CsK2Rb2F5 (No. 12)
functional: r2SCAN+D3(BJ)
remark: doubtful: it includes the strain energy of another functional's geometry
energy of formation: -2.93 eV/atom

Ge2SnS2Te (P3m1)
functional: DFT-PBEsol
lowest optical phonon at the zone centre (negative if imaginary): 44.74 cm⁻¹

Ti4GaPb (No. 187)
functional: hybrid DFT (HSE06)
calculated band gap: 0.00 eV

Mg2Cd3O5 (No. 139), on the lattice of Mg2Zn3O5
functional: hybrid DFT (HSE06)
calculated smallest direct gap: 4.324 eV

OsGa3 (No. 136), +2.4% biaxial strain in the (001) plane
functional: optB88-vdW
calculated band gap: 0.54 eV

HgAg2SiTe4 (I-42m)
functional: DFT (r2SCAN)
lowest optical phonon at the zone centre (negative if imaginary): 20.09 cm⁻¹
mean lattice thermal conductivity at 300 K: 0.772 W/(m K)
lattice thermal conductivity across the c axis at 300 K: 0.809 W/(m K)
lattice thermal conductivity along the c axis at 300 K: 0.697 W/(m K)
mean lattice thermal conductivity at 300 K with a single isotope of each element: 0.778 W/(m K)

CaTiPt2Al (No. 119)
functional: MACE-MPA-0 (machine-learned potential)
volume: 19.4 Å³/atom

ZnPSeS2 (No. 12)
functional: r2SCAN+D4
mean electron mass: 0.27 m_e

CoCu2Pd2 (No. 156), at 16 GPa
functional: DFT (r2SCAN)
volume: 13.0 Å³/atom

Ca2HgF6 (No. 71), +1.2% biaxial strain in the (001) plane
functional: hybrid DFT (HSE06)
calculated smallest direct gap: 5.132 eV

MgZn3Se3Te (No. 25), on the lattice of CdZn3Se3Te
functional: MN15-L
calculated smallest direct gap: 1.770 eV

Sc6Si2Te3Se (No. 5)
functional: r2SCAN+SOC
volume: 23.1 Å³/atom